Q: What does DFT (LDA) give for NaSr2NSe (P4/mmm, #123)?
A: The atomic volume is 22.7 Å³/atom.

Q: What does HSE12s give for BaRhAl4Si2 (P4/mmm, #123)?
A: The atomic volume is 18.8 Å³/atom.

Q: What does DFT (r2SCAN) give for ScBiSe (I4/mmm, #139)?
A: The atomic volume is 25.1 Å³/atom.

Task: estimate the r2SCAN-L result for Zr6Ga2Al (P-62m, #189).
Answer: atomic volume 20.9 Å³/atom

Task: estimate the hybrid DFT (HSE06) result for ScPtAgIn (F-43m, #216).
Answer: atomic volume 18.3 Å³/atom

Q: What does PET-OMat-S (machine-learned potential) give for Co3Ga2Ge (Cmmm, #65)?
A: The atomic volume is 12.1 Å³/atom.

Q: What does MACE-MPA-0 (machine-learned potential) give for PbZnS2 (Pmn21, #31) (pressurized to 1 GPa)?
A: The atomic volume is 26.3 Å³/atom.

Q: What does DFT (r2SCAN) give for NiAs-type IrSb ([1-100] axis strained uniaxially by +3.6%)?
A: The atomic volume is 19.7 Å³/atom.